Calculated properties

According to PET-MAD-S 1.6 (machine-learned potential), RuSc3C4 [#71] (-3% biaxial strain in the (001) plane) has an energy relative to the unstrained cell of 24.07 meV/atom and a mean in-plane stress, positive in tension of -11.85 GPa. According to SevenNet-0 (machine-learned potential), Ta4NbWCN5 [Pm] (+1.5% uniaxial strain along [010]) has an energy relative to the unstrained cell of 2.626 meV/atom and a uniaxial stress, positive in tension of 4.830 GPa. At the DFT (LDA) level, Al6PAs3Sb2 [#25] (+2.4% uniaxial strain along [010], other dimensions held) shows an energy relative to the unstrained cell of 5.162 meV/atom and a uniaxial stress, positive in tension of 2.893 GPa. At the EAM (force field) level, Ni3Pd4Co3 [#8] (-2.4% uniaxial strain along [100], other dimensions held) shows an energy relative to the unstrained cell of 4.887 meV/atom and a uniaxial stress, positive in tension of -5.199 GPa. At the SevenNet-l3i5 (machine-learned potential) level, beta-Y2Si2O7 [C2/m] (+1.12% shear strain between [010] and [100]) shows an energy relative to the unstrained cell of 0.257 meV/atom and a shear stress of 0.549 GPa. According to DFT-PBE, hafnia [#137] (+1.5% biaxial strain in the (001) plane) has an energy relative to the unstrained cell of 8.520 meV/atom and a mean in-plane stress, positive in tension of 8.130 GPa. According to MACE-MPA-0 (machine-learned potential), ZnCd2MgO4 [#38] (-3.6% biaxial strain in the (001) plane, other dimensions held) has an energy relative to the unstrained cell of 26.82 meV/atom and a mean in-plane stress, positive in tension of -8.891 GPa. At the MACE-MPA-0 (machine-learned potential) level, ZrWN2 [P-6] (-0.5% biaxial strain in the (10-10) plane) shows an energy relative to the unstrained cell of -2.328 meV/atom and a mean in-plane stress, positive in tension of 1.204 GPa. At the DFT-PBEsol level, hexagonal diamond Si [P63/mmc] (+1% biaxial strain in the (10-10) plane) shows an energy relative to the unstrained cell of 2.609 meV/atom and a mean in-plane stress, positive in tension of 2.068 GPa. According to SevenNet-0 (machine-learned potential), CoPt3Al6 [P3m1] (+0.8% biaxial strain in the (0001) plane) has an energy relative to the unstrained cell of 1.207 meV/atom and a mean in-plane stress, positive in tension of 1.540 GPa. According to PET-OMAD-S (machine-learned potential), silver(I,III) oxide [#131] (-1.6% biaxial strain in the (001) plane) has an energy relative to the unstrained cell of 1.760 meV/atom and a mean in-plane stress, positive in tension of -1.217 GPa. According to DFT-PBEsol, WTiSi4 [#38] (-2.4% biaxial strain in the (001) plane) (remark: doubtful) has an energy relative to the unstrained cell of 14.53 meV/atom. At the LAK level, AlGa3N4 [#156] (+0.8% uniaxial strain along [0001]) shows an energy relative to the unstrained cell of 0.777 meV/atom and a uniaxial stress, positive in tension of 2.943 GPa. At the DFT-PBE level, Sc3GaN4 [R-3m] (-3.6% biaxial strain in the (0001) plane) shows an energy relative to the unstrained cell of 45.72 meV/atom and a mean in-plane stress, positive in tension of -19.53 GPa. At the PET-OMat-S (machine-learned potential) level, hexagonal indium(III) nitride (-2% biaxial strain in the (10-10) plane) shows an energy relative to the unstrained cell of 8.636 meV/atom and a mean in-plane stress, positive in tension of -4.300 GPa. At the PET-OMat-S (machine-learned potential) level, Co3La2 [#64] (+0.8% uniaxial strain along [001]) shows an energy relative to the unstrained cell of 0.118 meV/atom and a uniaxial stress, positive in tension of 0.254 GPa. At the vdW-DF-cx level, BST50 [#25] (+1.5% uniaxial strain along [100]) shows an energy relative to the unstrained cell of 2.196 meV/atom and a uniaxial stress, positive in tension of 3.768 GPa. According to SevenNet-l3i5+D3(BJ) (machine-learned potential), MoSSe [#8] (+1% biaxial strain in the (100) plane) has an energy relative to the unstrained cell of 2.560 meV/atom and a mean in-plane stress, positive in tension of 2.152 GPa. At the DFT-PBEsol level, HfZr3O8 [#25] (-0.75% uniaxial strain along [100]) shows an energy relative to the unstrained cell of 0.508 meV/atom and a uniaxial stress, positive in tension of -1.816 GPa. According to PBE+D3(BJ), Hg2OI [#15] (+0.8% uniaxial strain along [100]) has an energy relative to the unstrained cell of 0.279 meV/atom and a uniaxial stress, positive in tension of 0.430 GPa. According to CHGNet 0.3.0 (machine-learned potential), TlLa3 [#221] (+2.4% biaxial strain in the (001) plane, other dimensions held) has an energy relative to the unstrained cell of 8.268 meV/atom and a mean in-plane stress, positive in tension of 1.401 GPa. At the PET-OMat-S (machine-learned potential) level, Ti3Sr2BaO9 [#123] (-0.8% biaxial strain in the (001) plane) shows an energy relative to the unstrained cell of 1.715 meV/atom and a mean in-plane stress, positive in tension of -2.784 GPa. According to DFT (LDA), In3Au3Co2 [#156] (-1.5% uniaxial strain along [0001]) (remark: doubtful) has an energy relative to the unstrained cell of 0.397 meV/atom. At the DFT-PBEsol level, Sn2Cu3Ag3 [#25] (+2% biaxial strain in the (001) plane) (remark: doubtful) shows an energy relative to the unstrained cell of 3.868 meV/atom. According to PET-OMAD-S (machine-learned potential), Zn3Cd3C2Te2 [#35] (+2.4% biaxial strain in the (001) plane) has an energy relative to the unstrained cell of 7.575 meV/atom and a mean in-plane stress, positive in tension of 2.520 GPa. According to DFT-PBEsol, Zn3MgO4 [#156] (-2% uniaxial strain along [0001]) has an energy relative to the unstrained cell of 1.924 meV/atom and a uniaxial stress, positive in tension of -2.366 GPa. According to SevenNet-0+D3(BJ) (machine-learned potential), orthorhombic silicon diselenide (+1% biaxial strain in the (100) plane) (remark: doubtful: it relaxed to a cell whose proportions differ from the given one's by over 8%) has an energy relative to the unstrained cell of 0.628 meV/atom and a mean in-plane stress, positive in tension of 0.374 GPa. At the DFT-PBE level, AgBa2Sb [#225] (+0.5% biaxial strain in the (110) plane) shows an energy relative to the unstrained cell of 0.275 meV/atom and a mean in-plane stress, positive in tension of 0.278 GPa. According to DFT-PBE, MoWO6 [#51] (-1% biaxial strain in the (100) plane) has an energy relative to the unstrained cell of 3.654 meV/atom and a mean in-plane stress, positive in tension of -3.758 GPa. According to PET-OMat-S (machine-learned potential), GaLaAs [#119] (-3% biaxial strain in the (100) plane, other dimensions held) has an energy relative to the unstrained cell of 20.61 meV/atom and a mean in-plane stress, positive in tension of -4.799 GPa. According to GFN1-xTB (tight binding), a 2D sheet of tungsten disulphide (+1% biaxial strain in its plane) has an energy relative to the unstrained cell of 2.539 meV/atom and a mean in-plane stress, positive in tension of 1.340 N/m. According to DFT-PBEsol, Zr4CN3 [#221] (-4.5% biaxial strain in the (001) plane) (remark: doubtful) has an energy relative to the unstrained cell of 115.7 meV/atom.